[DFT (PBE)] Mg7V in I4/mmm, -1.2% biaxial strain in the (110) plane: unit cell dimension a = 6.294 Å, unit cell dimension c = 8.609 Å, density ρ = 2.154 g cm⁻³, average nearest-neighbor distance = 3.073 Å, minimum first-shell distance around Mg = 3.073 Å, maximum first-shell bond length around magnesium = 3.147 Å
[DFT (PBEsol)] B2 MnPt in #221, at a pressure of 10 GPa: unit cell dimension a = 3.031 Å, density ρ = 14.92 g cm⁻³, average nearest-neighbor distance = 2.624 Å, shortest interatomic distance involving Pt = 2.624 Å
[DFT (PBE)] hexagonal MoHfN₂ in #187: unit cell dimension a = 3.005 Å, unit cell dimension c = 5.582 Å, density ρ = 11.51 g cm⁻³, average nearest-neighbor distance = 2.202 Å
[DFT (PBE)] wurtzite CdS, -1.5% biaxial strain parallel to (0001): unit cell dimension a = 4.140 Å, unit cell dimension c = 6.928 Å, density ρ = 4.665 g cm⁻³, average nearest-neighbor distance = 2.554 Å, minimum first-shell distance around S = 2.554 Å, maximum first-shell bond length around sulfur = 2.566 Å [expt.: unstrained CdS (P63mc): density 4.82 g/cm³ (300 K); unstrained CdS (wurtzite, P63mc): a = 4.135, c = 6.749 Å (from (10-10) surface unit mesh, LEED intensity analysis)]